Computed values

revPBE run on CGe3 [P-6m2, hexagonal], (11-20)-oriented surface, d_slab = 9.1 Å (remark: doubtful: it includes the strain energy of another functional's geometry) finished: surface energy = -0.3 J/m2
PET-OMAD-S (machine-learned potential) run on Pb3SSeTe [P3m1, trigonal], (11-20)-oriented surface, d_slab = 6.6 Å finished: surface energy = 0.5 J/m2
GGA-PBE run on Al2PSb [R3m], (11-20) surface, 6.2 Å film finished: surface energy = 0.6 J/m2
PET-MAD-S 1.6 (machine-learned potential) run on Cu3Au-type Pd3Sn, (1 1 1)-oriented surface, d_slab = 7.0 Å finished: surface energy = 1.3 J/m2
SevenNet-0 (machine-learned potential) run on marcasite FeTe2, (0 0 1)-oriented surface, d_slab = 3.8 Å finished: surface energy = 0.5 J/m2
GGA-PBEsol run on MgS [P6_3mc, hexagonal], (10-10)-oriented surface, d_slab = 6.9 Å (remark: doubtful: it includes the strain energy of another functional's geometry) finished: surface energy = 0.7 J/m2
GGA-PBEsol run on Y2Sc2Si3 [P-6m2], (11-20) surface, 11.8 Å film finished: surface energy = 1.1 J/m2
r²SCAN run on L12 Co3Ti [Pm-3m, cubic], (1 1 1)-oriented surface, d_slab = 6.1 Å (remark: doubtful: it includes the strain energy of another functional's geometry) finished: surface energy = 2.4 J/m2